First-principles data

* amorphous InGaZnO4 with 6.9 OH/nm², Mo(CO)6 adsorbed, 1.16 nm² surface unit cell: optB88-vdW//r2SCAN+rVV10 (remark: not checked against measurements; one patch of a glass that a learned potential made; the slab has a lower form) molecular adsorption energy (negative if bound) -0.91 eV